Simulation summary

Y2AlCrO6 [#14]
functional: r2SCAN+U
density: 5.53 g/cm³
energy above competing phases: 3 meV/atom

I3Br2Cl [#63]
functional: r2SCAN+rVV10
shear modulus: 7 GPa
Young's modulus: 18 GPa

Ta3AlC2 MAX phase
functional: r²SCAN
spin polarisation of the current, negative for the minority spin: 0.0 %

Co2(AsO4)F [#141]
functional: r2SCAN+U
largest altermagnetic splitting: 0.41 eV
mean altermagnetic splitting: 0.051 eV
lead of the best altermagnetic order over the best other: 0.7 meV per magnetic atom

Fe(IO3)3 [#148]
functional: r2SCAN+rVV10
density: 5.32 g/cm³
cohesive energy: 3.29 eV/atom
experimental value: Fe(IO3)3 (phase not stated): density = 4.8 g/cm³ (293 K)

Bi2O2BrCl [#99]
functional: r2SCAN+D4
magnetic moment: 0.0 μB per atom

NiAs-type CoSe
functional: r2SCAN+rVV10
largest atomic moment: 1.50 μB
magnetisation: 0.52 T
size of the spin polarisation at Fermi level: 8 %
lead of parallel spins over the best other order: 9 meV per magnetic atom

KTlCl2 [#166]
functional: r2SCAN+rVV10
magnetic moment: 0.0 μB per atom